Simulation summary

compound, system, method, remark, result
neutral Ir atom interacting with a neutral Hg atom in vacuum, "lowest state found, φ defined by V(r) = (Z_1Z_2e²/4πε_0r)φ(r)", scalar-relativistic r2SCAN, not checked against measurements, screening function at an interatomic distance of 1 Å 0.00394; screening function at an interatomic distance of 1.1 Å 0.00275
third intermediate in the aqueous cleavage of the Si-O bond of Si(NH2)2(OH)-OSiH3 (a cluster model of silicon oxynitride) by acid hydrolysis with H3O⁺, "3 further explicit waters, etchant at 1 mol/L, associative path; at this point: adduct", ωB97M-V/SMD//B3LYP-D4, -, Wiberg bond index (WBI) for the Si-O bond to the departing group 0.68; q_IAO(central Si) 1.86 e; IAO-derived partial atomic charge on the O being displaced -1.03 e
SiI3N(CH3)2 adsorbed on Si-terminated ZrSi2(021) (axes c < a < b), -, r2SCAN+rVV10//rev-vdW-DF2, "the same calculation in rev-vdW-DF2 missed its lab check on binding energies; some starts fell apart, so it may be short-lived", free energy of adsorption with harmonic vibrational contributions at 200 °C and 10 Pa 0.45 eV; free energy of adsorption with harmonic vibrational contributions at 300 °C and 10 Pa 0.74 eV; free energy of adsorption with harmonic vibrational contributions at 400 °C and 10 Pa 1.03 eV
dissociation of adsorbed SiBr3Cl into SiBr3* and Cl* on Si-terminated t-MoSi2(112) (tetragonal), -, harmonic transition-state theory on rev-vdW-DF2, this method missed its lab check on barriers, "log10 k_fwd (s⁻¹) at 200 °C 7.3; log10 k_fwd (s⁻¹) at 300 °C 8.4; log10 k_fwd (s⁻¹) at 400 °C 9.2; log10 kb (s⁻¹ per site, unit coverages) at 300 °C -5.2; reactive sticking coefficient at 300 °C (log10) -4.3"